DFT results

Compound & Symmetry & Case & Functional & Median energy of the optical transitions [eV] \\
\hline
Ag4C4N4Te3S & Pm & +4.5% biaxial strain in the (001) plane & TASK & 6.536 \\